Q: What does r2SCAN meta-GGA give for hexagonal gallium(III) nitride (GaN) (P6_3mc, #186) (hexagonal wurtzite, shear plane (10-11), shear direction [-12-10], cell otherwise free to deform)?
A: The shear component of the Cauchy stress at an imposed shear strain of 1.4% is 1.51 GPa, the shear component of the Cauchy stress at an imposed shear strain of 3.5% is 3.81 GPa, the shear component of the Cauchy stress at an imposed shear strain of 7% is 7.56 GPa, the shear component of the Cauchy stress at an imposed shear strain of 10.5% is 11.1 GPa, the shear component of the Cauchy stress at an imposed shear strain of 14% is 14.3 GPa and the shear component of the Cauchy stress at an imposed shear strain of 17.5% is 17.2 GPa.

Q: What does r2SCAN meta-GGA give for cubic indium(III) phosphide (InP) (F-43m, #216) (sheared along [11-2] on the (111) plane with hydrostatic pressure held at 4 GPa, remaining stresses relaxed, stress and strain referenced to the hydrostatically compressed crystal)?
A: The shear component of the Cauchy stress at an imposed shear strain of 42% is 3.66 GPa.

Task: estimate the RPBE result for an ordered alloy with As on 1 of 16 Si sites in Si (Fd-3m) (neutral Si15As cell of symmetry F-43m, in shear on (111) along [11-2], other stresses relaxed).
Answer: shear component of the Cauchy stress at an imposed shear strain of 42% 6.88 GPa

Q: What does RPBE give for Cu (Fm-3m) (under a constant hydrostatic pressure of 8 GPa, in shear on (111) along [11-2], other stresses relaxed, stress and strain counted from the hydrostatic state)?
A: The shear component of the Cauchy stress at an imposed shear strain of 1.4% is 0.49 GPa, the shear component of the Cauchy stress at an imposed shear strain of 3.5% is 1.11 GPa, the shear component of the Cauchy stress at an imposed shear strain of 7% is 1.85 GPa, the shear component of the Cauchy stress at an imposed shear strain of 10.5% is 2.24 GPa, the shear component of the Cauchy stress at an imposed shear strain of 12.2% is 2.30 GPa and the shear component of the Cauchy stress at an imposed shear strain of 14% is 2.31 GPa.

Task: estimate the r2SCAN meta-GGA result for hexagonal silicon carbide (SiC) (P6_3mc, #186) (4H polytype, pure shear stress on the (11-20) plane in the [0001] direction).
Answer: shear component of the Cauchy stress at an imposed shear strain of 21% 33.0 GPa, shear component of the Cauchy stress at an imposed shear strain of 24.5% 37.1 GPa, shear component of the Cauchy stress at an imposed shear strain of 28% 40.5 GPa and shear component of the Cauchy stress at an imposed shear strain of 31.5% 43.3 GPa

Q: What does GGA-PBEsol give for an ordered substitutional alloy with S occupying 1/8 of the N sites in aluminum nitride (AlN) (P6_3mc, #186) (wurtzite, charge-neutral Al8N7S supercell, space group P3m1, (10-10)[-12-10] shear, other stress components relaxed)?
A: The shear component of the Cauchy stress at an imposed shear strain of 1.4% is 1.45 GPa, the shear component of the Cauchy stress at an imposed shear strain of 3.5% is 3.60 GPa, the shear component of the Cauchy stress at an imposed shear strain of 7% is 6.97 GPa, the shear component of the Cauchy stress at an imposed shear strain of 10.5% is 9.94 GPa, the shear component of the Cauchy stress at an imposed shear strain of 14% is 12.3 GPa and the shear component of the Cauchy stress at an imposed shear strain of 17.5% is 14.0 GPa.

Q: What does GGA-PBEsol give for tetragonal tungsten disilicide (WSi2) (I4/mmm, #139) (C11b phase, sheared on the (110) plane in the [1-11] direction with the other stresses relaxed, hydrostatic pressure fixed at 4 GPa, stress and strain measured from the hydrostatically loaded state)?
A: The shear component of the Cauchy stress at an imposed shear strain of 1.4% is 2.86 GPa, the shear component of the Cauchy stress at an imposed shear strain of 3.5% is 7.07 GPa, the shear component of the Cauchy stress at an imposed shear strain of 7% is 13.6 GPa, the shear component of the Cauchy stress at an imposed shear strain of 10.5% is 19.3 GPa, the shear component of the Cauchy stress at an imposed shear strain of 14% is 23.8 GPa and the shear component of the Cauchy stress at an imposed shear strain of 17.5% is 27.3 GPa.

Q: What does r2SCAN meta-GGA give for an ordered alloy with P on 1 of 4 As sites in GaAs (F-43m) (neutral Ga4As3P cell of symmetry P-43m, in shear on (111) along [11-2], other stresses relaxed)?
A: The shear component of the Cauchy stress at an imposed shear strain of 42% is 6.70 GPa, the shear component of the Cauchy stress at an imposed shear strain of 45.5% is 6.58 GPa and the shear component of the Cauchy stress at an imposed shear strain of 49% is 6.35 GPa.

Task: estimate the RPBE result for hexagonal zirconium diboride (ZrB2) (P6/mmm, #191) (AlB2 structure, sheared on the (11-22) plane in the [-1-123] direction, all other stresses zero).
Answer: shear component of the Cauchy stress at an imposed shear strain of 1.4% 2.49 GPa, shear component of the Cauchy stress at an imposed shear strain of 3.5% 6.22 GPa, shear component of the Cauchy stress at an imposed shear strain of 7% 12.4 GPa, shear component of the Cauchy stress at an imposed shear strain of 10.5% 18.3 GPa, shear component of the Cauchy stress at an imposed shear strain of 14% 23.8 GPa and shear component of the Cauchy stress at an imposed shear strain of 17.5% 28.7 GPa

Q: What does GGA-PBEsol give for an ordered substitutional alloy with N occupying 1/16 of the C sites in carbon (C) (Fd-3m, #227) (neutral C15N supercell, space group R3m, (111)[11-2] shear, all other stress components relaxed) (remark: may be of another magnetic state; the cell distorts with no load, and only one orientation of that was followed)?
A: The shear component of the Cauchy stress at an imposed shear strain of 1.4% is 5.59 GPa, the shear component of the Cauchy stress at an imposed shear strain of 3.5% is 13.6 GPa, the shear component of the Cauchy stress at an imposed shear strain of 5.2% is 19.7 GPa, the shear component of the Cauchy stress at an imposed shear strain of 6.1% is 22.5 GPa, the shear component of the Cauchy stress at an imposed shear strain of 7% is 25.2 GPa and the shear component of the Cauchy stress at an imposed shear strain of 7.9% is 27.4 GPa.

Task: estimate the GGA-PBEsol result for cubic tantalum metal (Ta) (Im-3m, #229) (shear plane (110), shear direction [1-11], remaining stresses zero).
Answer: shear component of the Cauchy stress at an imposed shear strain of 1.4% 0.88 GPa, shear component of the Cauchy stress at an imposed shear strain of 3.5% 2.17 GPa, shear component of the Cauchy stress at an imposed shear strain of 7% 4.17 GPa, shear component of the Cauchy stress at an imposed shear strain of 10.5% 5.32 GPa, shear component of the Cauchy stress at an imposed shear strain of 14% 6.07 GPa and shear component of the Cauchy stress at an imposed shear strain of 17.5% 7.37 GPa

Task: estimate the GGA-PBEsol result for hexagonal silicon nitride (Si3N4) (P6_3/m, #176) (β-Si3N4-type phase, (01-10)[0001] slip system, shear with all other strains free to relax).
Answer: shear component of the Cauchy stress at an imposed shear strain of 1.4% 1.35 GPa, shear component of the Cauchy stress at an imposed shear strain of 3.5% 3.36 GPa, shear component of the Cauchy stress at an imposed shear strain of 7% 6.62 GPa, shear component of the Cauchy stress at an imposed shear strain of 10.5% 9.70 GPa, shear component of the Cauchy stress at an imposed shear strain of 14% 12.6 GPa and shear component of the Cauchy stress at an imposed shear strain of 17.5% 15.2 GPa

Q: What does RPBE give for cubic titanium mononitride (TiN) (Fm-3m, #225) (shear plane (110), shear direction [1-10], remaining stresses zero)?
A: The shear component of the Cauchy stress at an imposed shear strain of 1.4% is 3.00 GPa, the shear component of the Cauchy stress at an imposed shear strain of 3.5% is 7.31 GPa, the shear component of the Cauchy stress at an imposed shear strain of 7% is 13.9 GPa and the shear component of the Cauchy stress at an imposed shear strain of 10.5% is 19.8 GPa.